1. the gas-phase ion-pair formation e⁻ + SnH2Cl → SnH2⁺ (as loosely held pieces) + Cl⁻ + e⁻: r²SCAN-D4//ωB97X-D3(BJ) (remark: not checked against measurements) 0 K thermochemical limit for the reaction 7.29 eV
2. gas-phase dissociative ionization e⁻ + HfCp2Br → HfCp2⁺ + Br + 2 e⁻: B2GP-PLYP-D3(BJ)//ωB97X-D3(BJ) (remark: not checked against measurements) 0 K thermochemical limit for the reaction 10.20 eV
3. gas-phase ion-pair formation e⁻ + Ir(allyl)2 → Ir(allyl)⁺ + allyl⁻ + e⁻: ωB97M-V//ωB97X-D3(BJ) (remark: not checked against measurements) 0 K thermochemical limit for the reaction 10.05 eV
4. gas-phase dissociative electron attachment e⁻ + Si(SiMe3)Cl2 → Si(SiMe3)Cl + Cl⁻: PBE0-D3(BJ)//ωB97X-D3(BJ) (remark: not checked against measurements) 0 K thermochemical limit for the reaction 0.40 eV
5. Cl-atom loss on electron ionization of gaseous AlCl₃(C₂H₄) (products: AlCl₂(C₂H₄)⁺ + Cl + 2 e⁻): B2GP-PLYP-D3(BJ)//ωB97X-D3(BJ) (remark: not checked against measurements) 0 K thermochemical limit for the reaction 11.54 eV
6. the gas-phase dissociative electron attachment e⁻ + HfF(NMe2)3 → HfF(NMe2)2⁻ + NMe2: PBE0-D3(BJ)//ωB97X-D3(BJ) (remark: not checked against measurements) 0 K thermochemical limit for the reaction 3.62 eV
7. gas-phase dissociative ionization e⁻ + Mo(Me-amd)2 → Mo(Me-amd)⁺ + Me-amd + 2 e⁻, Me-amd: N,N'-dimethylacetamidinato: r²SCAN-D4//ωB97X-D3(BJ) (remark: not checked against measurements) 0 K thermochemical limit for the reaction 9.80 eV
8. gas-phase dissociative electron attachment e⁻ + FeCpH(CO) → FeH(CO) + Cp⁻: B2GP-PLYP-D3(BJ)//ωB97X-D3(BJ) (remark: not checked against measurements; spin-contaminated) 0 K thermochemical limit for the reaction 1.27 eV